DFT (r2SCAN) gives CaY5S6 in C2/m, monoclinic a d_NN(Y–S) of 2.76 Å and a d_NN(Ca–S) of 2.77 Å.